Computed values

## BiSbTe3 (P2/m), I on Te's site, an ordered alloy, on the 2n site with 1 Sb + 2 Bi neighbours at a mean 3.04 Å
r2SCAN+rVV10 results
iodine Bader net charge at a total defect charge of +1: -0.41 e